Formula  Space group  Case  Functional  Remark  Result  experiment
orthorhombic ZrCaO₃  Amm2  in the unit cell of PbZrO₃  GGA-PBEsol  -  onset of strong absorption (10 per μm) 4.545 eV; reflectance at 589 nm 13.64 %; refractive index at 589 nm 2.171; extinction coefficient at 589 nm 0.000; refractive index at 193 nm 2.143; extinction coefficient at 193 nm 1.595  unstrained ZrCaO3 (orthorhombic perovskite, Pnma): refractive index = 2.06 (at 589 nm, greatest principal value)
tetragonal Zn₅SeTe₄  I4̄  -  r²SCAN  -  onset of strong absorption (10 per μm) 2.901 eV; reflectance at 589 nm 26.19 %; refractive index at 589 nm 3.083; extinction coefficient at 589 nm 0.191; refractive index at 193 nm 1.984; extinction coefficient at 193 nm 2.372  -
rhombohedral ZnCd₃STe₃  R3m  -  r2SCANh  -  onset of strong absorption (10 per μm) 3.016 eV; reflectance at 589 nm 22.26 %; refractive index at 589 nm 2.777; extinction coefficient at 589 nm 0.153; refractive index at 193 nm 1.817; extinction coefficient at 193 nm 1.974  -
tetragonal CdBe₄Te₅  I4̄m2  -  HSE  -  onset of strong absorption (10 per μm) 3.455 eV; reflectance at 589 nm 22.31 %; refractive index at 589 nm 2.790; extinction coefficient at 589 nm 0.000; refractive index at 193 nm 2.125; extinction coefficient at 193 nm 3.002  -
trigonal LiRbGeF₆  P312  +1% (112̄0) biaxial strain  PBEsol0  -  onset of strong absorption (10 per μm) 10.04 eV; reflectance at 589 nm 2.072 %; refractive index at 589 nm 1.336; extinction coefficient at 589 nm 0.000; refractive index at 193 nm 1.382; extinction coefficient at 193 nm 0.000  -
cubic BiInRb₂Br₆  Fm3̄m  -  M06-2X  -  onset of strong absorption (10 per μm) 3.417 eV; reflectance at 589 nm 13.06 %; refractive index at 589 nm 2.132; extinction coefficient at 589 nm 0.000; refractive index at 193 nm 2.044; extinction coefficient at 193 nm 0.591  -
orthorhombic Sn₃GeO₈  Immm  -2.4% (001) biaxial strain  r²SCAN  -  onset of strong absorption (10 per μm) 4.471 eV; reflectance at 589 nm 10.88 %; refractive index at 589 nm 1.984; extinction coefficient at 589 nm 0.000; refractive index at 193 nm 2.202; extinction coefficient at 193 nm 0.308  -
monoclinic V₂MgO₆  C2/m  -  r²SCAN  -  onset of strong absorption (10 per μm) 3.417 eV; refractive index at 589 nm 2.325; extinction coefficient at 589 nm 0.000; refractive index at 193 nm 1.821  -
monoclinic ZnSnPb₂Se₄  Pm  -  r²SCAN  -  onset of strong absorption (10 per μm) 2.073 eV; reflectance at 589 nm 34.56 %; refractive index at 589 nm 3.776; extinction coefficient at 589 nm 0.518; refractive index at 193 nm 1.256; extinction coefficient at 193 nm 1.810  -
monoclinic MgCa₃O₁₂  C2  -  GGA-PBEsol  -  onset of strong absorption (10 per μm) 3.473 eV; reflectance at 589 nm 10.73 %; refractive index at 589 nm 1.974; extinction coefficient at 589 nm 0.000; refractive index at 193 nm 2.163; extinction coefficient at 193 nm 0.453  -
hexagonal BiF₃  P6₃/mmc  -  GGA-PBEsol  -  onset of strong absorption (10 per μm) 5.239 eV; reflectance at 589 nm 12.30 %; refractive index at 589 nm 2.080; extinction coefficient at 589 nm 0.000; refractive index at 193 nm 2.608; extinction coefficient at 193 nm 1.470  BiF3 (phase not stated): refractive index = 1.74 (at 589 nm)
trigonal SnAl₂MgO₆  P3̄m1  3 GPa  rev-vdW-DF2  -  onset of strong absorption (10 per μm) 4.709 eV; reflectance at 589 nm 9.480 %; refractive index at 589 nm 1.873; extinction coefficient at 589 nm 0.147; refractive index at 193 nm 2.112; extinction coefficient at 193 nm 0.326  -
Rb2GeBr3Cl2I  Cm  Cm order with 60% unlike pairs  GGA-PBEsol  -  onset of strong absorption (10 per μm) 4.756 eV; reflectance at 589 nm 11.92 %; refractive index at 589 nm 1.980; extinction coefficient at 589 nm 0.335; refractive index at 193 nm 2.247; extinction coefficient at 193 nm 1.048  -
HfSn2PtS8  P3m1  +3.6% biaxial strain in the (0001) plane  HSE  -  onset of strong absorption (10 per μm) 2.381 eV; reflectance at 589 nm 31.17 %; refractive index at 589 nm 3.468; extinction coefficient at 589 nm 0.436; refractive index at 193 nm 2.448; extinction coefficient at 193 nm 1.848  -
Mg4ZnHgAs4  P3m1  -3% uniaxial strain along [0001]  TASK  -  onset of strong absorption (10 per μm) 2.270 eV; reflectance at 589 nm 32.97 %; refractive index at 589 nm 3.677; extinction coefficient at 589 nm 0.256; refractive index at 193 nm 1.712; extinction coefficient at 193 nm 2.654  -
orthorhombic Zn₈SeTe₇  Pmm2  under +3.6% shear between [100] and [001]  LDA  -  onset of strong absorption (10 per μm) 2.224 eV; reflectance at 589 nm 32.89 %; refractive index at 589 nm 3.651; extinction coefficient at 589 nm 0.360; refractive index at 193 nm 1.374  -
Cd3Ga3Si2SbO14  P321  -  r²SCAN  -  onset of strong absorption (10 per μm) 4.421 eV; reflectance at 589 nm 9.505 %; refractive index at 589 nm 1.891; extinction coefficient at 589 nm 0.000; refractive index at 193 nm 2.033; extinction coefficient at 193 nm 0.438  -
monoclinic W₃Se₃S₂Te  Cm  under +6.75% shear between [100] and [010]  r2SCAN+rVV10  -  onset of strong absorption (10 per μm) 1.895 eV; reflectance at 589 nm 39.83 %; refractive index at 589 nm 4.318; extinction coefficient at 589 nm 0.652; refractive index at 193 nm 2.133; extinction coefficient at 193 nm 2.311  -
triclinic Ga₂ZnS₂TeSe  P1  ε_[001] = -0.8%, uniaxial  r²SCAN  -  onset of strong absorption (10 per μm) 2.812 eV; reflectance at 589 nm 25.11 %; refractive index at 589 nm 3.008; extinction coefficient at 589 nm 0.037; refractive index at 193 nm 2.207; extinction coefficient at 193 nm 2.170  -
tetragonal ZnPb₂Ge₂O₇  P4̄2₁m  3 GPa  r²SCAN  -  onset of strong absorption (10 per μm) 4.188 eV; reflectance at 589 nm 12.77 %; refractive index at 589 nm 2.112; extinction coefficient at 589 nm 0.000; refractive index at 193 nm 1.935; extinction coefficient at 193 nm 1.211  -
rhombohedral CdNaF₃  R3c  ε_[112̄0] = -1%, uniaxial  DD-PBE0  -  onset of strong absorption (10 per μm) 9.424 eV; reflectance at 589 nm 2.172 %; refractive index at 589 nm 1.346; extinction coefficient at 589 nm 0.000; refractive index at 193 nm 1.404; extinction coefficient at 193 nm 0.000  -
As2SSe2  C2/m  at 2 GPa  LDA  doubtful  onset of strong absorption (10 per μm) 1.021 eV; extinction coefficient at 589 nm 2.525  -
CO2  R-3m  at 0.5 GPa  rVV10  -  onset of strong absorption (10 per μm) 7.511 eV; reflectance at 589 nm 5.909 %; refractive index at 589 nm 1.642; extinction coefficient at 589 nm 0.000; refractive index at 193 nm 2.043; extinction coefficient at 193 nm 0.000  CO2 (solid, Pa-3) at ambient pressure: refractive index = 1.41 (at 589 nm)
monoclinic SnTl₂SeTe  P2₁/m  in the unit cell of K₂SnSeTe  GGA-PBEsol  doubtful  onset of strong absorption (10 per μm) 1.019 eV; reflectance at 589 nm 46.13 %  -
AgAlO2  P63/mmc  +2.4% biaxial strain in the (11-20) plane, other dimensions held  TPSS  -  onset of strong absorption (10 per μm) 2.962 eV; reflectance at 589 nm 21.35 %; refractive index at 589 nm 2.718; extinction coefficient at 589 nm 0.000; refractive index at 193 nm 0.965; extinction coefficient at 193 nm 0.667  -
orthorhombic Al₄Ga₄P₅As₃  Pmm2  2 GPa  HSE  -  onset of strong absorption (10 per μm) 3.438 eV; reflectance at 589 nm 26.84 %; refractive index at 589 nm 3.150; extinction coefficient at 589 nm 0.001; refractive index at 193 nm 2.080; extinction coefficient at 193 nm 2.970  -
tetragonal ScBiCu₂Se₄  I4̄2m  -  PBE0  -  onset of strong absorption (10 per μm) 2.515 eV; reflectance at 589 nm 29.01 %; refractive index at 589 nm 3.334; extinction coefficient at 589 nm 0.000; refractive index at 193 nm 2.130; extinction coefficient at 193 nm 2.044  -
tetragonal Hf₂SiGeO₈  I4̄m2  -  ωB97X  -  onset of strong absorption (10 per μm) 12.81 eV; reflectance at 589 nm 6.107 %; refractive index at 589 nm 1.657; extinction coefficient at 589 nm 0.000; refractive index at 193 nm 1.727; extinction coefficient at 193 nm 0.000  -
Bi2Ge2S7  C2/m  -  LAK  -  onset of strong absorption (10 per μm) 1.943 eV; reflectance at 589 nm 29.92 %; refractive index at 589 nm 3.320; extinction coefficient at 589 nm 0.537; refractive index at 193 nm 1.690; extinction coefficient at 193 nm 1.548  -
orthorhombic B₄BiAsSb₂  Amm2  +1.6% (001) biaxial strain  HSE  -  onset of strong absorption (10 per μm) 3.128 eV; reflectance at 589 nm 30.04 %; refractive index at 589 nm 3.425; extinction coefficient at 589 nm 0.036; refractive index at 193 nm 2.331; extinction coefficient at 193 nm 3.143  -
ST12 Si  -  -  HSE  -  onset of strong absorption (10 per μm) 2.400 eV; reflectance at 589 nm 45.77 %; refractive index at 589 nm 5.182; extinction coefficient at 589 nm 0.059; refractive index at 193 nm 1.108; extinction coefficient at 193 nm 3.042  Si (Fd-3m): refractive index = 3.49 (at 1350 nm)
tetragonal AgY₅Se₈  I4̄  under +3.38% shear between [001] and [100]  GGA-PBEsol  -  onset of strong absorption (10 per μm) 1.985 eV; reflectance at 589 nm 39.63 %; refractive index at 589 nm 4.296; extinction coefficient at 589 nm 0.644; refractive index at 193 nm 1.780; extinction coefficient at 193 nm 2.249  -